DFT (r2SCAN) run on (001)-oriented Nb4FeP surface (space group P4/mcc), top layer a half-occupied layer of FeP, then 4 Nb finished: outer atoms move out from slab middle (Fe) = 0.02 Å, outer atoms move out from slab middle (P) = -0.12 Å